DFT results

r²SCAN+SOC predicts that CB electrons in LaRhC₂ (P4₁, tetragonal) (remark: The undoped crystal's own electrons and holes change the coefficient by 10 μV/K or more up to 10²⁰ per cm³ at 300 K, up to 10²¹ at 600 K and up to 10²¹ at 900 K, and the second set's often at heavier doping and lower temperature too. Those values, of which some even have their sign reversed, hang on the gap, and on giving electrons and holes the same relaxation time. r2SCAN can close a real gap. HSE06 gives these bands a gap of 0.19 eV) has a maximum S²σ/τ at 300 K of 12 ×10¹⁰ W/(m K² s), a maximum S²σ/τ at 600 K of 30 ×10¹⁰ W/(m K² s) and a maximum S²σ/τ at 900 K of 28 ×10¹⁰ W/(m K² s).
r²SCAN+SOC predicts that positive charge carriers (holes) in La₂ZnTi₂O₈ (P4̄m2, tetragonal) has a maximum S²σ/τ at 300 K of 12 ×10¹⁰ W/(m K² s), a maximum S²σ/τ at 600 K of 31 ×10¹⁰ W/(m K² s) and a maximum S²σ/τ at 900 K of 46 ×10¹⁰ W/(m K² s).
r²SCAN+SOC predicts that positive charge carriers (holes) in trigonal TbH₃ (remark: The undoped crystal's own electrons and holes change the coefficient by 10 μV/K or more up to 10¹⁹ per cm³ at 300 K, up to 10¹⁹ at 600 K and up to 10²⁰ at 900 K, and the second set's often at heavier doping and lower temperature too. Those values hang on the gap, and on giving electrons and holes the same relaxation time. r2SCAN can close a real gap. In the DFT code and without spin-orbit coupling, HSE06 gives these bands a gap of 0.27 eV) has a maximum S²σ/τ at 300 K for abs(S) ≥ 100 μV/K of 2.3 ×10¹⁰ W/(m K² s), a maximum S²σ/τ at 600 K for abs(S) ≥ 100 μV/K of 6.2 ×10¹⁰ W/(m K² s) and a maximum S²σ/τ at 900 K for abs(S) ≥ 100 μV/K of 11 ×10¹⁰ W/(m K² s).
r²SCAN+SOC predicts that CB electrons in NaGe₃P₃ (Pmc2₁, orthorhombic) has a maximum S²σ/τ at 300 K of 18 ×10¹⁰ W/(m K² s), a maximum S²σ/τ at 600 K of 46 ×10¹⁰ W/(m K² s) and a maximum S²σ/τ at 900 K of 70 ×10¹⁰ W/(m K² s).